Simulation summary

L10 PdCd(110) surface, slab thickness = 6.4 Å by PET-OMat-S (machine-learned potential) → surface energy 0.9 J/m²